First-principles data

crystal	space group	system	method	result
ordered Cd0.75Zn0.25I2	-	atomically thin sheet	AM05	conduction band minimum below the vacuum level 3.6 eV
trigonal In5BN4P2	P3m1	biaxial ε_∥ = -1%, (0001) plane	GGA-PBEsol	a 3.510 Å; unit-cell parameter c 18.14 Å; ρ 6.030 g/cm³; average nearest-neighbour interatomic distance 2.069 Å; min. N–1NN distance 1.544 Å; maximum first-shell bond length around nitrogen 2.174 Å